Computed values

one Mn atom on free-standing monolayer h-BN with a 21.8° tilt boundary of pentagons and heptagons, with N-N bonds (where it lands from below) was studied in r²SCAN+rVV10 (remark: this method missed its lab check), where its out-of-plane position relative to the sheet centre plane equals -3.51 angstrom.

Within RPBE//rev-vdW-DF2, NH2 on Cl/Rh(111) at an Cl precoverage of 7.0 atoms/nm² (surface cell area 1.01 nm²) (remark: the same calculation in rev-vdW-DF2 missed its lab check on clean surfaces) is found to have a formation energy with NH3(g) and H2(g) as reference states of 0.71 eV and a ΔE_ads relative to the clean surface (positive = weaker adsorption) of 0.64 eV.